Q: What does r2SCAN on r2SCAN+rVV10 geometries give for a surface Ru atom (bonded to 9 Ru, and to Ti and Br of the adsorbate; level with the adsorbate-free surface's top heavy atom; one of 4 alike) beside intact adsorbed TiBr4 on uncovered (0001) face of ruthenium (coverage 0.99 per nm²) (remark: partly dissociated, with a bond stretched by over 18%)?
A: The Bader charge of Ru (ground state) is -0.14 e, the Bader charge of Ru (with the core hole, counting its charge) is -0.39 e and the range of the initial-state Ru 3d5/2 shifts over the like atoms (highest less lowest) is 0.16 eV.